Computed values

Calculations on CaC2N2Se2 (C2/c, no. 15) (uniaxial [010] strain of +3.6%) with HSE06 yield a lattice parameter a of 10.13 Å, a b lattice parameter of 6.781 Å, a unit cell dimension c of 7.929 Å, a crystallographic density D_x of 3.050 g/cc, a nearest-neighbor distance averaged over all atoms of 1.544 Å and a minimum distance from N to its nearest neighbors of 1.171 Å.

Calculations on Ta3W (P4/mmm, no. 123) with r2SCAN yield a lattice parameter a of 4.620 Å, a unit cell dimension c of 3.269 Å, a crystallographic density D_x of 17.29 g/cc and a nearest-neighbor distance averaged over all atoms of 2.830 Å.